1. HgAl2O(BO3)2 in R32, No. 155: r²SCAN+rVV10 computed band-gap energy 3.05 eV
2. Pd6B in C2/c, No. 15: r2SCAN density 10.99 g/cc, energy relative to competing phases -7 meV/atom, E_coh per atom 4.60 eV/atom, density of states at the Fermi level 0.55 per eV per atom
3. Li2PtH6 in Fm-3m, No. 225: r2SCAN cell volume per atom 8.3 Å3/atom
4. Ba2CuO2I in I4/mmm, No. 139: r²SCAN+rVV10 heat of formation -2.13 eV/atom
5. LaNiGa2 in Cmcm, No. 63: r2SCAN density 7.08 g/cc, energy relative to competing phases 8 meV/atom, E_coh per atom 4.23 eV/atom, density of states at the Fermi level 0.76 per eV per atom
6. Li2PbZnO4 in Pc: HSE06 computed band-gap energy 2.46 eV
7. LiAu3 in Pm-3m, (111) surface: PBE surface energy γ 0.74 J/m2
8. IrGaSn in F-43m, No. 216: r2SCAN magnetic moment 0.00 Bohr magnetons per atom
9. KIO3 in R3c, No. 161: G0W0 from r²SCAN (with r²SCAN's spin-orbit coupling added) computed lowest direct G₀W₀ quasiparticle gap including SOC 5.11 eV, computed Eg,dir − Eg (G0W0+SOC) 0.00 eV
10. Tl2Ag2SiS4 in Ibam, No. 72: HSE06 computed smallest direct band-gap energy Eg,dir 2.45 eV
11. BiTeCl in P6_3mc, No. 186: rev-vdW-DF2 density 6.22 g/cc, energy relative to competing phases -35 meV/atom
12. NaLiCaI4 in P2/m: r²SCAN+U ΔSCF estimate estimated E_CBM − E_5d for Eu²⁺ 1.17 eV
13. ThNF in P4/nmm, No. 129, (101) slab: r²SCAN+D4 (remark: perhaps lowered by a distortion) surface energy γ 0.93 J/m2
14. KPt2Ga in P-3m1, No. 164: r2SCAN magnetic moment 0.00 Bohr magnetons per atom
15. TlInCl6 in P312, No. 149: r²SCAN+rVV10 heat of formation -1.20 eV/atom
16. Sc/AlN (14 ML)/GaN at −2.4% strain with In in channel plane 4: LDA (remark: planes in order from the GaN) sheet carrier density 41.2 10¹²/cm², mean value of the barrier height 1.59 eV, smallest buckling amplitude among the nitride planes 0.57 Å, depth of the 2DEG in the channel 7.61 Å, intersubband spacing 1.12 eV